Simulation summary

Task: estimate the r2SCAN result for HgMnGa4S8 (P-4).
Answer: calculated least direct gap 2.16 eV and calculated band gap with spin-orbit coupling 2.14 eV

Q: What does HSE06 give for triclinic C$_{27}$H$_{20}$Br$_2$O$_3$ (#1)?
A: The calculated least direct gap is 3.65 eV and the calculated band gap with spin-orbit coupling is 3.64 eV.

Task: estimate the HSE06 result for tetragonal CrO$_5$P (#85).
Answer: calculated least direct gap 3.40 eV

Task: estimate the HSE06 result for trigonal ZnEuIO$_6$ (#149).
Answer: calculated least direct gap 2.75 eV

Task: estimate the r²SCAN+rVV10 result for trigonal Bi$_3$OBr$_7$ (#156).
Answer: calculated least direct gap 2.52 eV and calculated band gap with spin-orbit coupling 1.72 eV

Task: estimate the HSE06 result for monoclinic Ag$_4$TeO$_5$ (#15).
Answer: calculated least direct gap 1.00 eV, calculated band gap with spin-orbit coupling 0.99 eV and calculated least direct gap with spin-orbit coupling 0.99 eV

Q: What does GW (G₀W₀@r²SCAN) give for monoclinic InVO4 (C2/m)?
A: The calculated least direct gap is 5.36 eV, the quasiparticle weight at valence top is 0.74, the quasiparticle weight at conduction bottom is 0.75, the calculated band gap with spin-orbit coupling is 5.24 eV and the calculated least direct gap with spin-orbit coupling is 5.36 eV.

Task: estimate the HSE06 result for Tl3Tm2ScTe6 (C2/m) (remark: 4f levels left out).
Answer: calculated least direct gap 1.29 eV

Q: What does r²SCAN+U+rVV10 give for BaPb2MnBr8 (P2/m)?
A: The calculated least direct gap is 3.27 eV and the calculated band gap with spin-orbit coupling is 2.64 eV.

Task: estimate the HSE06 result for monoclinic SnGeOF$_2$ (#12).
Answer: calculated least direct gap 3.87 eV, calculated band gap with spin-orbit coupling 3.70 eV and calculated least direct gap with spin-orbit coupling 3.85 eV

Task: estimate the HSE06 result for monoclinic Pr$_2$CeNa$_3$S$_6$ (#12) (remark: 4f levels left out).
Answer: calculated least direct gap 2.74 eV

Task: estimate the HSE06 result for CsRbCuAs (P21/m).
Answer: calculated least direct gap 1.66 eV and calculated band gap with spin-orbit coupling 1.55 eV

Q: What does HSE06 give for monoclinic Cu$_2$GeTe$_3$ (#9)?
A: The calculated least direct gap is 0.31 eV and the calculated band gap with spin-orbit coupling is 0.00 eV.

Q: What does GW (G₀W₀@r²SCAN) give for monoclinic CaK$_3$HP$_2$O$_8$ (#12)?
A: The calculated least direct gap is 8.48 eV, the quasiparticle weight at valence top is 0.81 and the quasiparticle weight at conduction bottom is 0.88.

Task: estimate the r²SCAN+rVV10 result for monoclinic C$_7$H$_9$BrCuN (#15).
Answer: calculated least direct gap 1.47 eV

Task: estimate the HSE06 result for triclinic CAs$_2$O$_5$ (#1).
Answer: calculated least direct gap 5.44 eV and calculated band gap with spin-orbit coupling 5.33 eV

Q: What does HSE06 give for triclinic Ga$_7$Fe$_9$O$_{24}$ (#1)?
A: The calculated least direct gap is 3.36 eV.

Q: What does HSE06 give for CrAt2 (C2/m)?
A: The calculated least direct gap is 2.09 eV and the calculated band gap with spin-orbit coupling is 1.74 eV.

Q: What does HSE06 give for monoclinic PaIn$_2$NaSe$_4$ (#10)?
A: The calculated least direct gap is 1.24 eV, the calculated band gap with spin-orbit coupling is 0.69 eV and the calculated least direct gap with spin-orbit coupling is 1.01 eV.

Q: What does HSE06 give for rhombohedral Zn$_2$BiSbO$_6$ (#146)?
A: The calculated least direct gap is 3.94 eV, the calculated band gap with spin-orbit coupling is 3.34 eV and the calculated least direct gap with spin-orbit coupling is 3.71 eV.

Task: estimate the r²SCAN+U result for monoclinic LiWMoO$_{11}$P$_2$ (#8).
Answer: calculated least direct gap 2.64 eV and calculated band gap with spin-orbit coupling 2.40 eV

Task: estimate the HSE06 result for triclinic GaSe$_2$ (#2).
Answer: calculated least direct gap 1.36 eV and calculated band gap with spin-orbit coupling 1.34 eV

Q: What does r²SCAN+rVV10 give for orthorhombic VMnCs$_2$Se$_4$ (#70)?
A: The calculated least direct gap is 0.81 eV.

Q: What does r²SCAN+rVV10 give for tetragonal TaRbFr$_2$Po$_4$ (#121)?
A: The calculated least direct gap is 1.44 eV, the calculated band gap with spin-orbit coupling is 1.00 eV and the calculated least direct gap with spin-orbit coupling is 1.00 eV.

Task: estimate the HSE06 result for orthorhombic Pb$_4$CaS$_5$ (#71).
Answer: calculated least direct gap 1.37 eV, calculated band gap with spin-orbit coupling 0.80 eV and calculated least direct gap with spin-orbit coupling 0.80 eV

Q: What does HSE06 give for Na2NpHfN4 (P2/m)?
A: The calculated least direct gap is 2.34 eV.

Q: What does HSE06 give for cubic CsYSe$_2$O$_6$ (#205)?
A: The calculated least direct gap is 5.57 eV and the calculated band gap with spin-orbit coupling is 5.51 eV.

As measured, Al2BaS4 (cubic, Pa-3) has a band gap of 4.1 eV.
Task: estimate the HSE06 result for orthorhombic Al$_2$BaS$_4$ (#66).
Answer: calculated least direct gap 4.80 eV and calculated band gap with spin-orbit coupling 4.78 eV

Q: What does HSE06 give for triclinic AgRb$_2$AsS$_4$ (#2)?
A: The calculated least direct gap is 2.72 eV and the calculated band gap with spin-orbit coupling is 2.67 eV.

Task: estimate the HSE06 result for ZrPN3 (C2/c).
Answer: calculated least direct gap 3.62 eV and calculated band gap with spin-orbit coupling 3.17 eV

Q: What does HSE06 give for triclinic K$_2$Zn(H$_2$P$_2$O$_7$)$_2$·2H$_2$O (#2)?
A: The calculated least direct gap is 7.17 eV and the calculated band gap with spin-orbit coupling is 7.13 eV.

Q: What does HSE06 give for monoclinic Pb$_2$Zn$_2$K$_3$Rb (#6)?
A: The calculated least direct gap is 0.79 eV, the calculated band gap with spin-orbit coupling is 0.52 eV and the calculated least direct gap with spin-orbit coupling is 0.88 eV.